First-principles data

We ran HSE06 on substitutional Ga on the Zn site (site 2 of 3) in CdZnSSe [No. 25] (1 out of 6) and found that its energy of substitution is 1.64 eV.
When neutral Ir on the Co site in W-Ir-Co compound W2IrCo [No. 123] (32-atom supercell, referenced to the pure elements) is calculated with HSE06 (remark: doubtful: it includes the strain energy of another functional's geometry), the E_f is -1.54 eV.
We ran GAM on the Hf-Cu-Au-Zn compound Hf2CuAuZn8 [No. 71] and found that its density of states N(E) averaged over approximately E_F ± 0.4 eV is 0.360 states/eV per atom.
We ran B3LYP on Ba2SrPbO5 [P-42m] and found that its theoretical band gap is 2.09 eV.
We ran PBEsol on Hf substituting for Ni in NiAl2O4 [I41/amd] (1 in 4) (remark: doubtful) and found that its energy of substitution is -4.94 eV.
We ran EAM (force field) on the Co-Pt-Ni compound Co3Pt2Ni3 [No. 47] and found that its volume is 11.6 A^3/atom.
We ran HSE12s on a sheet of BiSb2GaTe6 [No. 1] (2-layer-thick film) (remark: doubtful: this k-mesh is coarse for a metal) and found that its electron affinity χ is 4.54 eV.
When substitutional Cd on the Ga site in Ru-Pd-Ga-Al compound RuPdGaAl [No. 47] (1 out of 8) is calculated with HSE12, the density of states N(E) averaged over approximately E_F ± 0.4 eV is 0.138 states/eV per atom.
When the Y-Ga compound YGa6 [No. 125] is calculated with HISS, the theoretical band gap is 0.00 eV.
We ran HSE06 on a (11-20) film of TiTaZnC (about 9 Å thick (on the ordered crystal's own axes), with Hf for the outermost Ti) and found that its density of states N(E) averaged over approximately E_F ± 0.2 eV is 0.363 states/eV per atom.
When the (110) surface of RaO [Fm-3m] (16.0 Å film) is calculated with r²SCAN, the IP is 2.52 eV.
We ran PBEsol+DMFT on the (100) surface of LaRh2P2 [P4/nmm] (6.2 Å film) and found that its largest long-lived d-shell local moment in the paramagnetic state is 0.059 μB, its largest instantaneous d-shell magnetic moment is 1.214 μB and its QP mass enhancement is 1.060.
When Gd substituting for Ba in Ba3W2O9 [R-3c] (1 in 6) is calculated with PBEsol, the M_tot per cell is 6 μB and the max. atomic spin moment m_s is 6.692 μB.
When the (010) surface of NiGeP3 [Cc] (15.8 Å film) is calculated with HISS, the density of states N(E) averaged over approximately E_F ± 0.2 eV is 0.197 states/eV per atom.
When Si substituting for N (site 2 of 6) in In2GaAl3N6 [Pm] (8.33% Si) is calculated with PBEsol, the theoretical highest occupied to lowest unoccupied eigenvalue gap is 0.000 eV.
We ran r²SCAN on the Nb-Rh compound NbRh8 [No. 139] and found that its volume is 14.1 A^3/atom.